We ran rev-vdW-DF2 on Rh(C2H4)2(acac)* on Rh(211) with 5.6 pre-adsorbed Al* per nm² (1.78 nm² cell, acac: acetylacetonate) (remark: it may split as it lands) and found that its shortest bond from adsorbate Rh to surface Al is 2.70 Å, its shortest bond from adsorbate Rh to surface Rh is 2.76 Å, its shortest bond from adsorbate O to surface Al is 1.81 Å, its longest Rh-C bond length within the adsorbate is 2.15 Å, its longest C-C bond length within the adsorbate is 1.49 Å and its longest C-O bond length within the adsorbate is 1.33 Å.